Simulation summary

With DFT (r2SCAN), we obtain for the largely disordered LuTi–Al2O3 interface, with 2 interfacial O atoms per nm² (remark: a learned potential made the glass) a work function of the parted electrode of 3.277 eV and a unrelaxed work of separation of 4.534 J/m².
Calculations on the largely disordered LaW–HfSiO4 interface with DFT (r2SCAN) (remark: a learned potential made the glass) yield a work function of the parted electrode of 2.650 eV and a unrelaxed work of separation of 3.074 J/m².